Computed values

* orthorhombic FeNiB (space group Fmmm), uniaxial strain ∥ [001]: +3%: LDA (VWN) density of states within about 0.2 eV of the Fermi level 0.889 states/eV per atom, spin polarisation near the Fermi level -8.99 %, largest spin moment on one atom 1.293 μB
* HfZr3WC5 (space group R3m), +1.5% uniaxial strain along [11-20]: vdW-DF-cx density of states within about 0.2 eV of the Fermi level 0.232 states/eV per atom
* orthorhombic Mg₂TiB₆ (space group Cmmm): DFT-PBE density of states within about 0.2 eV of the Fermi level 0.222 states/eV per atom
* IrAgCd4Al2 (space group R3m): DFT-r2SCAN density of states within about 0.2 eV of the Fermi level 0.348 states/eV per atom
* hcp elemental magnesium, -2.4% (112̄0) biaxial strain: DFT-r2SCAN density of states within about 0.2 eV of the Fermi level 0.340 states/eV per atom, mean in-plane stress, positive in tension -2.043 GPa
* tetragonal CoNiGeSi (space group P4mm), fixed PtNiGeSi cell: WC density of states within about 0.2 eV of the Fermi level 0.600 states/eV per atom, mean Fermi velocity 2.746 10⁵ m/s, largest spin moment on one atom 0.320 μB
* monoclinic Pt₃PdGeSi₃ (space group Pm), +3% biaxial strain parallel to (100), zero out-of-plane strain: DFT-r2SCAN density of states within about 0.2 eV of the Fermi level 0.270 states/eV per atom, energy relative to the unstrained cell 30.06 meV/atom, mean in-plane stress, positive in tension 9.706 GPa
* W3Mo5 (space group P2/m): SCAN (remark: doubtful) density of states within about 0.2 eV of the Fermi level 0.459 states/eV per atom
* 1T-platinum(IV) selenide, +2.4% strain along [11̄00], no Poisson relaxation: PBE+D3(BJ) density of states within about 0.2 eV of the Fermi level 0.237 states/eV per atom, energy relative to the unstrained cell 6.579 meV/atom, uniaxial stress, positive in tension 4.353 GPa
* tetragonal NiCu₂Zn (space group P4/mmm), at p = 12 GPa: DFT-PBE density of states within about 0.2 eV of the Fermi level 0.267 states/eV per atom, mean Fermi velocity 6.582 10⁵ m/s
* WMo3 (space group Pmma), +1.2% uniaxial strain along [001]: TPSS density of states within about 0.2 eV of the Fermi level 0.566 states/eV per atom
* monoclinic Pd₄SiGe₃ (space group Pm): DFT (LDA) density of states within about 0.2 eV of the Fermi level 0.291 states/eV per atom
* monoclinic W₂MoSi₆ (space group C2/m), uniaxial strain ∥ [100]: -0.75%: rev-vdW-DF2 density of states within about 0.2 eV of the Fermi level 0.083 states/eV per atom
* LaAgO3 (space group Pm-3m), at 5 GPa: DFT-PBEsol density of states within about 0.2 eV of the Fermi level 0.167 states/eV per atom
* orthorhombic PtPdSi₂ (space group Pmn2₁): DFT-PBEsol density of states within about 0.2 eV of the Fermi level 0.255 states/eV per atom
* TaVS5 (space group I4mm), at 2 GPa: DFT-PBE density of states within about 0.2 eV of the Fermi level 0.547 states/eV per atom
* α-calcium metal: SCAN density of states within about 0.2 eV of the Fermi level 1.197 states/eV per atom, mean Fermi velocity 4.374 10⁵ m/s, Drude plasma energy (mean over directions) 4.473 eV, resistivity times mean free path, ρλ (mean over directions) 12.91 10⁻¹⁶ Ω m²
* β-nickel monoaluminide, uniaxial strain ∥ [001]: +1.2%: DFT-PBE density of states within about 0.2 eV of the Fermi level 0.416 states/eV per atom, mean Fermi velocity 6.954 10⁵ m/s, energy relative to the unstrained cell 0.722 meV/atom, uniaxial stress, positive in tension 1.411 GPa
* TaC (space group P63/mmc): revPBE density of states within about 0.2 eV of the Fermi level 0.450 states/eV per atom, energy relative to the rocksalt structure 172.0 meV/atom
* V2O5 (space group I4/mmm), at 5 GPa: DFT-PBE density of states within about 0.2 eV of the Fermi level 0.290 states/eV per atom
* hexagonal cupric selenide (CuSe) (space group P6₃mc): DFT (LDA) density of states within about 0.2 eV of the Fermi level 0.665 states/eV per atom, mean Fermi velocity 5.294 10⁵ m/s, energy relative to the P63/mmc structure 0.64 meV/atom
* δ-TiH2 (space group Fm-3m): DFT (LDA) density of states within about 0.2 eV of the Fermi level 0.583 states/eV per atom, mean Fermi velocity 1.911 10⁵ m/s
* orthorhombic Ru₃Pt (space group Imm2): PW91 density of states within about 0.2 eV of the Fermi level 1.068 states/eV per atom, mean Fermi velocity 3.962 10⁵ m/s
* MoP (space group P-6m2): DFT-PBE density of states within about 0.2 eV of the Fermi level 0.406 states/eV per atom, mean Fermi velocity 6.005 10⁵ m/s